* tetragonal intermetallic Lu₂Ga in I4/mmm, #139: SCAN volume per atom 23 A^3/atom